Calculated properties

We ran PET-OMAD-S+D3(BJ) (machine-learned potential) on C10H18Br2N4S2Sn (P-1) (at 1.5 GPa) and found that its lowest optical phonon at the zone centre (negative if imaginary) is 55.03 cm⁻¹.
When Al2Ti5CN2 (R-3m) is calculated with MACE-MPA-0 (machine-learned potential), the lowest optical phonon at the zone centre (negative if imaginary) is 87.15 cm⁻¹.
We ran PBEsol on Co6AlGaSi4 (P6/mmm) and found that its lowest optical phonon at the zone centre (negative if imaginary) is 86.75 cm⁻¹.
When Zn2CaO3 (P3m1) (pressurized to 12 GPa) is calculated with PBEsol, the lowest optical phonon at the zone centre (negative if imaginary) is 21.82 cm⁻¹.
We ran r2SCAN on MoVNb2 (P4/mmm) and found that its lowest optical phonon at the zone centre (negative if imaginary) is 112.2 cm⁻¹.
When TlHBr2 (I4/mcm) is calculated with PBEsol, the lowest optical phonon at the zone centre (negative if imaginary) is 22.38 cm⁻¹, the mean electronic relative permittivity is 4.691 and the long-wavelength refractive index (mean over directions) is 2.166.
We ran rVV10 on CF4 (C2/c) (at 4 GPa) and found that its lowest optical phonon at the zone centre (negative if imaginary) is 75.13 cm⁻¹.
When Li7Nb (Fm-3m) is calculated with PET-OMat-S (machine-learned potential), the lowest optical phonon at the zone centre (negative if imaginary) is 104.2 cm⁻¹.